Computed values

formula & case & theory & remark & result \\
\hline
interstitial H near the interface of ZrO2/SiO2 on Si(001) & 1.4 Å into the amorphous SiO2 from interface 2, the first interface of SiO2 with ZrO2, bonded to 1 O at charge +1, bonded to 3 Zr at charge -1 & HSE & one site in one model; its depth differs with its charge; this method missed its lab check & transition level above valence band of Si (+1/-1) 0.93 eV; transition level below conduction band of Si (+1/-1) 0.19 eV; transition level above valence band of amorphous SiO2 (+1/-1) 4.51 eV; transition level below conduction band of amorphous SiO2 (+1/-1) 2.96 eV; transition level above valence band of amorphous ZrO2 (+1/-1) 4.03 eV; transition level below conduction band of amorphous ZrO2 (+1/-1) 1.04 eV \\
interstitial hydrogen near the Si(001)/SiO2 interface (model 2) & 1.3 Å into the Si from interface 1, bonded to 2 Si at charge +1, bonded to 1 Si at charge -1 & HISS & one site in one model; the same calculation in HSE06 missed its lab check & transition level above valence band of Si (+1/0) 0.68 eV; transition level above valence band of Si (0/-1) 1.23 eV \\
Si-Si + 2H complex at a regular bond near the Si4O5N2/Si(001) interface & 0.1 Å into the amorphous Si4O5N2 from interface 2 & HISS & one site in one model; one charge is only metastable; the passivant doesn't stay bonded at the defect; the defect moves or rebonds away from this site; includes a wider rearrangement of the stack; the same calculation in HSE06 missed its lab check & transition level above valence band of Si (+1/0) -0.70 eV \\
P_Si + H near the Si3N4/Si(001) interface & 1.2 Å into the Si from interface 1 & TASK & one site in one model; a metastable level in HSE06; the same calculation in HSE06 missed its lab check & transition level above valence band of Si (+2/+1) 0.09 eV \\
silicon vacancy close to the Si(001)/HfO2 interface & 1.7 Å into the Si from interface 1, the upper (001) face of Si against HfO2, at a site bonded to 4 Si & r²SCAN & one site in one model; one charge is only metastable; the defect moves or rebonds away from this site; includes a wider rearrangement of the stack; not converged with the cell's size; the same calculation in HSE06 missed its lab check & transition level above valence band of Si (+1/0) -0.33 eV; transition level above valence band of Si (0/-1) 1.29 eV \\
O vacancy near the interface of HfO2/SiO2 on Si(001) (model 2) & 0.3 Å into the amorphous HfO2 from interface 3, the second interface of SiO2 with HfO2, at a site bonded to 3 Hf & HSE & one site in one model; one charge is only metastable; the glass itself may hold the carrier; the defect moves or rebonds away from this site; not converged with the cell's size; a lower structure may be missing; this method missed its lab check & transition level above valence band of Si (+2/0) 1.90 eV; transition level below conduction band of Si (+2/0) -0.77 eV; transition level above valence band of amorphous HfO2 (+2/0) 4.67 eV; transition level below conduction band of amorphous HfO2 (+2/0) 0.89 eV; transition level above valence band of amorphous SiO2 (+2/0) 5.48 eV; transition level below conduction band of amorphous SiO2 (+2/0) 1.99 eV \\
silicon vacancy close to the Si(001)/Si2N2O interface & 5.2 Å into the Si from interface 1, at a site bonded to 4 Si & HISS & one site in one model; one charge is only metastable; a nearby site is lower; a lower state of another sort isn't counted; the same calculation in HSE06 missed its lab check & transition level above valence band of Si (+2/+1) -0.06 eV; transition level above valence band of Si (-1/-2) 1.46 eV \\
O vacancy with added 2 H near the interface of Hf0.5Zr0.5O2/SiO2 on Si(001) & 0.1 Å into the amorphous Hf0.5Zr0.5O2 from interface 2, the first interface of SiO2 with Hf0.5Zr0.5O2 & TASK & one site in one model; one charge is only metastable; includes a wider rearrangement of the stack; its depth differs with its charge; the same calculation in HSE06 missed its lab check & transition level above valence band of Si (+1/0) -1.87 eV \\
interstitial hydrogen near the Al2O3/Si(001) heterointerface & 1.0 Å into the amorphous Al2O3 from interface 2, the lower (001) face of Si against Al2O3, bonded to 1 O at charge +1, bonded to 1 Si at charge -1 & HSE & one site in one model; its depth differs with its charge; this method missed its lab check & transition level above valence band of Si (+1/-1) 0.92 eV; transition level below conduction band of Si (+1/-1) 0.21 eV; transition level above valence band of amorphous Al2O3 (+1/-1) 4.26 eV; transition level below conduction band of amorphous Al2O3 (+1/-1) 1.18 eV \\